First-principles data

[DFT-LDA] WSi₂ (tungsten disilicide), film, in (110) orientation,, about 9 Å thick, with niobium in place of the outermost tungsten: electronic DOS in a window of about ±0.2 eV centered on the Fermi energy = 0.591 states/eV per atom
[GGA-PBE] D023-ZrGa₃, (100)-oriented surface, 8.0 Å thick film: electronic DOS in a window of about ±0.2 eV centered on the Fermi energy = 0.358 states/eV per atom